First-principles data

Within scalar-relativistic r2SCAN, an isolated pair of neutral Cl and Hf atoms (lowest electronic state found, spin-unrestricted) is found to have an expectation value of S² (0.3 Å apart) of 0.75, an expectation value of S² (0.35 Å apart) of 0.76, an expectation value of S² (0.4 Å apart) of 0.75, an expectation value of S² (0.45 Å apart) of 0.75, an expectation value of S² (0.5 Å apart) of 0.75 and an expectation value of S² (0.6 Å apart) of 0.75.
Within scalar-relativistic r2SCAN, a neutral Ge atom interacting with a neutral Bi atom in vacuum (spin-polarized (unrestricted), lowest state found) is found to have an expectation value of S² (0.8 Å apart) of 0.76, an expectation value of S² (0.9 Å apart) of 0.75, an expectation value of S² (1 Å apart) of 0.75, an expectation value of S² (1.1 Å apart) of 0.75, an expectation value of S² (1.2 Å apart) of 0.75 and an expectation value of S² (1.3 Å apart) of 0.75.